| Crystal | Method | lg(k_fwd/s⁻¹) at 200 °C | lg(k_fwd/s⁻¹) at 300 °C | lg(k_fwd/s⁻¹) at 400 °C | Base-10 logarithm of the per-site reverse rate constant in s⁻¹ at 300 °C and unit coverages |
|---|---|---|---|---|---|
| *RuOF → *RuF + *O over Ru(0001) | harmonic transition-state theory on RPBE//rev-vdW-DF2 | 9.5 | 10.1 | 10.5 | 4.2 |